Task: estimate the r²SCAN result for ZnSnAsP (space group No. 160) (at 600 K).
Answer: phonon thermal conductivity 8.8 W/m-K, monoisotopic lattice thermal conductivity 9.0 W/m-K, lattice thermal conductivity of a polycrystal with 100 nm grains 4.4 W/m-K, lattice component of thermal diffusivity 5.2 mm²/s, constant-volume heat capacity 1.69 MJ/(m³ K) and heat-capacity-weighted anharmonic phonon linewidth as a percentage of frequency 2.1